Calculated properties

crystal & space group & method & width of the hyperbolic region [eV] & average interband ε₂ between 800 and 2500 nm \\
\hline
Nd3 Pt2 & R$\bar{3}$ & r2SCAN meta-GGA & 0.00 & 43 \\
Ca2 Ir3 Pd1 Sn4 & P$\bar{4}$m2 & r2SCAN meta-GGA & 0.00 & 46 \\
Al1 Au4 Sr1 Zn2 & R$\bar{3}$m & r2SCAN meta-GGA & 0.00 & 40 \\
Ag5 In2 Sn1 & I4/mmm & r2SCAN meta-GGA & 0.00 & 45 \\
Ag1 Ba3 Zn2 & P4/mmm & r2SCAN meta-GGA & 0.00 & 21 \\
Ca1 Mg8 Rh4 & I4/mmm & r2SCAN meta-GGA & 0.00 & 27 \\
La1 Ni2 Zn1 & Pmmn & r2SCAN meta-GGA & 0.00 & 41 \\
In2 Ir2 Mg1 & Immm & r2SCAN meta-GGA & 0.00 & 25 \\
Ag3Ga8Al2 & C2/m & r2SCAN meta-GGA & 0.00 & 82 \\
Mg2Pd2In & P4/mbm & r2SCAN meta-GGA & 0.00 & 35 \\
LaPd2Al2 & I4/mmm & r2SCAN meta-GGA & 0.00 & 33 \\
Au2 Ba1 Bi1 Sn1 & P2$_{1}$/m & r2SCAN+rVV10 & 0.00 & 35 \\
Au3 Ba2 Bi1 Zn4 & P$\bar{4}$m2 & r2SCAN meta-GGA & 0.00 & 40 \\
P2 Sb1 Ti5 & I4/mcm & r2SCAN meta-GGA & 0.00 & 42 \\
Pd2Pt4Bi & C2/m & r2SCAN meta-GGA & 0.00 & 74 \\
Ca2 In1 Ni2 & Cmmm & r2SCAN meta-GGA & 0.00 & 27 \\